Formula & System & Method & Remark & Bader charge of the attacked Y [e] & Bader charge of the leaving O [e] & Bader charge of the molecule's Cl [e] & Bader charge of the transferred H [e] \\
\hline
vitreous Y2O3 & reaction Y-O + HCl → Y-Cl + H-O of one molecule with one Y-O bond, one representative 2.16 Å bond, the attacked yttrium having 5 O neighbours and the leaving O having 4 Y neighbours at 103°, 116° and 137° from the bond, in the reacted configuration & r²SCAN+rVV10 & a learned potential made the glass; other bonds change too; the molecule falls apart with no barrier; the attacked bond doesn't fully break & 2.14 & -1.38 & -0.79 & 0.56 \\